First-principles data

transition-state theory on ωB97M-V//r2SCAN+rVV10 predicts that the reaction O-H* + MoCp2H2 → O-MoH2(C5H5)* + CpH (MoCp2H2 = bis(cyclopentadienyl)dihydridomolybdenum) on a-HfO2 slab with 6.7 surface OH per nm² (1.19 nm² supercell, gas pressure 10 Pa) (remark: r2SCAN+rVV10 missed its lab check on sticking probabilities; an upper limit; its electronic state is in doubt; one patch of a glass that a learned potential made) has a log10 of the net rate per site in s⁻¹, ignoring competing reactions (150 °C) of -17.1, a log10 of the net rate per site in s⁻¹, ignoring competing reactions (250 °C) of -11.6, a log10 of the net rate per site in s⁻¹, ignoring competing reactions (350 °C) of -9.5 and a log10 of the net rate per site in s⁻¹, ignoring competing reactions (450 °C) of -8.3.

transition-state theory on optB88-vdW//r2SCAN+rVV10 predicts that the reaction [C6H6N]* + SiH3(NSi2H6) → NSi2H6* + [C6H6N]SiH3* at a full inhibitor layer of aniline (bound by aniline → C6H6N* + ½ H2; 4.5 per nm²), less one molecule per cell, on clean (100) surface of TiN (1.78 nm² supercell, gas pressure 10 Pa) (remark: not checked against measurements; an unconfirmed saddle; with estimated vibrations) has a log10 of the rate constant of the reaction from the adsorbed state in s⁻¹ (250 °C) of -4.9.

transition-state theory on r2SCAN+rVV10 predicts that MoCl5 adsorbed on a full inhibitor layer of pyridine (bound by pyridine → C5H4N* + ½ H2; 4.2 per nm²) on bare Pt(111) (1.67 nm² cell, gas at 10 Pa) (remark: not checked against measurements; each molecule is taken to wait as the bound ion; the adsorbed precursor is ionized, so this holds only at about one per cell; with estimated vibrations) has a log10 of the equilibrium fractional coverage by the intact molecule, ignoring reactions (400 °C) of 0.0.

transition-state theory on optB88-vdW//r2SCAN+rVV10 predicts that the reaction Ta(NtBu)(NMe2)3 → C10H26N4Ta* + H* (by C-H scission; Ta(NtBu)(NMe2)3 = (tert-butylimido)tris(dimethylamido)tantalum) at a full inhibitor layer of aniline (bound by aniline → C6H6N* + ½ H2; 5.4 per nm²), less one molecule per cell, on clean Cu(111) (1.48 nm² supercell, gas pressure 10 Pa) (remark: not checked against measurements; a product has no bond to the surface, and might desorb; assumes that the H is carried off; with estimated vibrations) has a log10 of the net rate per site in s⁻¹, ignoring competing reactions (150 °C) of -16.3, a log10 of the net rate per site in s⁻¹, ignoring competing reactions (250 °C) of -14.1 and a log10 of the net rate per site in s⁻¹, ignoring competing reactions (350 °C) of -12.6.

r2SCAN+rVV10 gives the reaction MoCl5 → MoCl4* + Cl* at a full inhibitor layer of butyltrihydroxysilane (bound by Si(nBu)(OH)3 → SiC4H11O3* + ½ H2; 5.2 per nm²), less one molecule per cell, on clean Mo(110) (1.54 nm² supercell) (remark: not checked against measurements; the reference layer relaxed to a lower form; the top is only an upper limit; the top may be a constrained point on the way into the layer) a transition-state energy (relative to the separated reactants) of -0.87 eV.

rev-vdW-DF2//r2SCAN+rVV10 predicts that dicarbonyl(cyclopentadienyl)(ethyl)ruthenium adsorbed on clean Co(0001) (0.84 nm² supercell) (remark: this method missed its lab check on desorption) has a molecular adsorption energy (negative if bound) of -2.00 eV.

transition-state theory on optB88-vdW//r2SCAN+rVV10 gives the reaction CoCp(CO)2 → Co(C5H5)(CO)* + CO (CoCp(CO)2 = dicarbonyl(cyclopentadienyl)cobalt) at a full inhibitor layer of acetic acid (bound by AcOH + OH* → C2H3O2* + H2O; 0.7 per nm²) on methyl-functionalized amorphous SiO2 (model of SiOCH) with 2.8 Si-CH3/nm² and 1.4 OH/nm² (1.45 nm² supercell, gas pressure 10 Pa) (remark: not checked against measurements; one patch of a glass that a learned potential made; the slab may have a lower form; with estimated vibrations) a Arrhenius activation energy of the reaction from the adsorbed state (250 °C) of 2.14 eV, a log10 of the rate constant of the reaction from the adsorbed state in s⁻¹ (250 °C) of -8.1, a log10 of the reverse rate constant in s⁻¹ (250 °C) of 11.0, a log10 of the rate constant of desorption of the gaseous product in s⁻¹ (250 °C) of 12.2 and a log10 of the reaction probability per collision (250 °C) of -17.4.

transition-state theory on rev-vdW-DF2//r2SCAN+rVV10 gives the reaction Hf(NMe2)4 → C8H23HfN4* + H* (by C-H scission; Hf(NMe2)4 = tetrakis(dimethylamido)hafnium) at a full inhibitor layer of (dimethylamino)dimethyl(3,3,3-trifluoropropyl)silane (bound by SiMe2(C2H4CF3)(NMe2) → SiC6H13NF3* + CH3*; 1.3 per nm²) on clean W(110) (1.48 nm² supercell, gas pressure 10 Pa) (remark: not checked against measurements; an unconfirmed saddle; assumes that the H is carried off; the inhibitors move aside, over an unknown barrier; with estimated vibrations) a log10 of the net rate per site in s⁻¹, ignoring competing reactions (150 °C) of -1.4, a log10 of the net rate per site in s⁻¹, ignoring competing reactions (250 °C) of -2.4 and a log10 of the net rate per site in s⁻¹, ignoring competing reactions (350 °C) of -3.1.

rev-vdW-DF2//r2SCAN+rVV10 gives the reaction Ru(EtCp)* + H2 → RuH* + EtCpH on amorphous Al2O3 with 7.2 OH per nm² after the reaction O-H* + Ru(EtCp)(dmpd) → O-Ru(EtCp)* + Hdmpd (1.11 nm² supercell) (remark: not checked against measurements; from a constrained structure, not a true saddle; one patch of a glass that a learned potential made; the reference surface relaxed to a lower form; the slab has a lower form) a transition-state energy (relative to the separated reactants) of 0.68 eV.

r2SCAN+rVV10 gives (1,3-cyclohexadiene)(p-cymene)ruthenium adsorbed on hydroxylated monoclinic ZrO2(-111) with 4.5 bridging OH nm⁻² (1.33 nm² supercell) (remark: not checked against measurements) a molecular adsorption energy (negative if bound) of -1.20 eV.

transition-state theory on ωB97M-V//r2SCAN+rVV10 predicts that the reaction MoO2(acac)* + H2 → MoHO(OH)(acac)* on amorphous Si3N4 with 4.3 NH2 and 4.3 NH per nm², carrying the product of N-H* + MoO2(acac)2 → N-MoO2(acac)* + Hacac (2.33 nm² supercell, gas pressure 10 Pa) (remark: not checked against measurements; its edge-sharing tetrahedra may be unusually reactive; one patch of a glass that a learned potential made; the precursor's own reaction is doubtful; the product can fall back, so it assumes a further step that takes 1 s; the reference surface relaxed to a lower form; the slab has a lower form; with estimated vibrations) has a log10 of the net rate per site in s⁻¹, ignoring competing reactions (150 °C) of -17.5, a log10 of the net rate per site in s⁻¹, ignoring competing reactions (250 °C) of -16.2, a log10 of the net rate per site in s⁻¹, ignoring competing reactions (350 °C) of -15.4 and a log10 of the net rate per site in s⁻¹, ignoring competing reactions (450 °C) of -14.9.

optB88-vdW//r2SCAN+rVV10 gives the reaction Ni(dmap)2 → C10H23N2NiO2* + H* (by C-H scission; Ni(dmap)2 = bis(1-dimethylamino-2-propoxo)nickel) on clean Ru(0001) (1.57 nm² supercell) (remark: r2SCAN+rVV10 missed its lab check on barriers; the adsorbed molecule has a nearly broken bond) an activation barrier (from the adsorbed state) of 0.57 eV.

HSE06-D3(BJ)//r2SCAN+rVV10 gives the reaction O-[C3H9Si]* + MoCl5 → O-MoCl4* + [C3H9Si]Cl at a full inhibitor layer of (dimethylamino)trimethylsilane (bound by SiMe3(NMe2) + H* → SiC3H9* + C2H7N; 3.4 per nm²), less one molecule per cell, on silicon (100)-(2×1) surface in which every dimer carries one OH group and one hydrogen atom (OH always on the same side of the row) (1.18 nm² supercell) (remark: not checked against measurements; an electron may have moved between the precursor and the surface; an unconfirmed saddle; its electronic state is in doubt) an activation barrier (from the adsorbed state) of 2.20 eV.

transition-state theory on optB88-vdW//r2SCAN+rVV10 gives MoCl5 adsorbed on a full inhibitor layer of 3-hexyne (bound by hexyne + H* → C6H11*; 2.7 per nm²) on amorphous WO3 with 4.1 OH/nm² (model of the native oxide on W) (1.46 nm² supercell) (remark: not checked against measurements; one patch of a glass that a learned potential made; with estimated vibrations) a Arrhenius activation energy of molecular desorption (400 °C) of 0.81 eV, a log10 of the rate constant of molecular desorption in s⁻¹ (250 °C) of 8.7, a log10 of the rate constant of molecular desorption in s⁻¹ (400 °C) of 10.5 and a log10 of the rate constant of molecular desorption in s⁻¹ (550 °C) of 11.6.

r2SCAN+rVV10 predicts that the reaction MoCl5 → MoCl4* + Cl* at a full inhibitor layer of acetic acid (bound by AcOH + OH* → C2H3O2* + H2O; 4.1 per nm²), less one molecule per cell, on amorphous MoO3 with 4.1 OH per nm² (a model of molybdenum's native oxide) (1.46 nm² cell) (remark: not checked against measurements; a product has no bond to the surface, and might desorb; a structure isn't fully relaxed; may be too low, as electrons probably enter the slab's coarsely sampled conduction band; one patch of a glass that a learned potential made; the reference layer relaxed to a lower form) has a reaction energy (from the separated reactants to the adsorbed products) of -1.15 eV.

transition-state theory on r2SCAN+rVV10 gives bis(ethylcyclopentadienyl)ruthenium adsorbed on a full inhibitor layer of butylphosphonic acid (bound by BuPO3H2 + OH* → PC4H10O3* + H2O; 3.8 per nm²) on disordered RuO2 layer on Ru(0001), with 3.8 OH per nm² (a model of ruthenium's native oxide) (1.57 nm² supercell, gas pressure 10 Pa) (remark: not checked against measurements; one patch of a glass that a learned potential made; with estimated vibrations) a log10 of the equilibrium fractional coverage by the intact molecule, ignoring reactions (250 °C) of -6.3.

optB88-vdW//r2SCAN+rVV10 gives the reaction O-H* + Hf(OtBu)4 → O-Hf(OtBu)3* + tBuOH (Hf(OtBu)4 = tetrakis(tert-butoxo)hafnium) on amorphous InGaZnO4 with 6.9 OH per nm² (2.33 nm² cell) (remark: not checked against measurements; one patch of a glass that a learned potential made; the slab has a lower form) a reaction energy (from the separated reactants to the adsorbed products) of -2.77 eV, a reaction energy (from the separated reactants to the separated products) of -2.01 eV and a desorption energy of the gaseous product of 0.75 eV.